With TASK, we obtain for C on Si's site with added F near the interface of nitrided SiO2 on the polar faces of 4H-SiC (d = 3.2 Å into 4H-SiC, interface 1, 4H-SiC (0001) (Si face)/nitrided SiO2) (remark: one site in one model; shallow levels aren't counted; the passivant doesn't stay bonded at the defect) a stable charge with the Fermi level at the VBM of 4H-SiC of 1 e and a stable charge with the Fermi level at the CBM of 4H-SiC of -1 e.
Calculations on a surface S atom (bonded to H and Zn; accepting an H bond from O, donating an H bond to S; 0.1 Å above the adsorbate-free surface's top heavy atom) beside reacted O3 (split into HO2 (with H from the slab, on S) and HOS (with SH from the slab, on Zn)) on zinc-blende ZnS(110) with as many H2S as top-layer Zn, one in three dissociated to SH and H (adsorbed at a surface density of 0.82 × 10¹⁴ per cm²) with r2SCAN+rVV10 (remark: the surface is metastable, as it has a lower form; other products may be lower) yield a bond length S-H of 1.35 Å, a bond length S-Zn of 2.26 Å, a hydrogen-bond length from H to its acceptor (donated to S) of 2.59 Å and a hydrogen-bond length from H to its acceptor (accepted from O) of 2.01 Å.